Calculated properties

formula & symmetry & system & theory & result \\
\hline
(C$_{2}$H$_{3}$N)$_{2}$(Br$_{2}$) & C2/m, No. 12 & - & HSE06+D3 & formation enthalpy 0.0 eV atom⁻¹ \\
W$_{2}$Re$_{5}$B$_{4}$ & R$\bar{3}$m, No. 166 & - & DFT-PBE & formation enthalpy -0.1 eV atom⁻¹ \\
ReP$_{2}$ & Pnnm, No. 58 & no spin & DFT-PBE & compression modulus 191 GPa \\
rock-salt LaTe & Fm-3m & temperature: 1600 & PET-MAD & average coefficient of linear thermal expansion between 300 K and 1600 K from MD simulations using a universal machine-learning potential 15.6 10⁻⁶/K; difference between the highest and lowest axial thermal expansion coefficients over 300–1600 K from molecular dynamics with a universal machine-learning potential 0.0 10⁻⁶/K \\
Cs$_{2}$GeSe$_{3}$ & C2/m, No. 12 & - & DFT-HSE06 & calculated E$_{g}$ (direct) 2.77 eV \\
(SeO$_{2}$)(Cl$_{2}$)$_{2}$ & Fdd2, No. 43 & - & r²SCAN+D4 & formation enthalpy -0.3 eV atom⁻¹ \\
europium borate (EuBO$_{3}$) & P2$_{1}$2$_{1}$2$_{1}$, No. 19 & U: 5, valence: 3 & r²SCAN+U, with Eu³⁺ and U = 5 eV & electronic band gap from Hubbard-corrected r2SCAN with 4f states included 1.84 eV \\
Na$_{3}$Co$_{2}$SiO$_{6}$ & C2/m, No. 12 & - & DFT-r2SCAN & cell volume per atom 10 Å³ per atom \\